First-principles data

Formula & System & Functional & Remark & Result \\
\hline
gas-phase reaction H2O + cyclo[NHSiH2NHSiH2] → NH2SiH2NHSiH2OH & second reactant: a molecular model of a silazane ring of two Si; surface modeled: silicon nitride & transition-state theory with Eckart tunneling on PBE0-D3(BJ)//ωB97X-D3(BJ) & not checked against measurements; a structure keeps a stray imaginary mode & decadic logarithm of the reaction rate constant in cm³ per molecule per second at 100 °C in the high-pressure limit -20.4; decadic logarithm of the reaction rate constant in cm³ per molecule per second at 200 °C in the high-pressure limit -19.0; decadic logarithm of the reaction rate constant in cm³ per molecule per second at 300 °C in the high-pressure limit -18.0; decadic logarithm of the reaction rate constant in cm³ per molecule per second at 400 °C in the high-pressure limit -17.3 \\
Zn(C2H5)F* → Zn(C2H5)* + F* on Ir(111) & - & RPBE//rev-vdW-DF2 & no saddle was found on the path; the top lies below the separated reactants or products & maximum energy along the proposed reaction path, relative to the adsorbed reactant -0.01 eV; barrier along the proposed path, relative to the gas-phase reactant -0.41 eV \\
C2H4 adsorbed on Si/Ti-terminated C54-TiSi2(131) (axes a < b < c) & - & detailed balance with unit sticking on RPBE//rev-vdW-DF2 & the same calculation in rev-vdW-DF2 missed its lab check on binding energies & common logarithm of the desorption rate coefficient k_des in s⁻¹ at 200 °C 11.0; common logarithm of the desorption rate coefficient k_des in s⁻¹ at 300 °C 12.1; common logarithm of the desorption rate coefficient k_des in s⁻¹ at 400 °C 12.8 \\
amorphous In-Ga-Zn-O (In:Ga:Zn = 2:1:2) & O atom (neighbours Ga at 1.92 Å (which has 5 O), Ga at 2.05 Å (5 O), In at 2.40 Å (7 O), In at 2.44 Å (6 O)), defect-free, quenched sample 1 & LAK ΔSCF on r2SCAN geometries & not checked against measurements; a learned potential made the glass & O 1s BE shift vs. mean O BE of the defect-free film -0.44 eV \\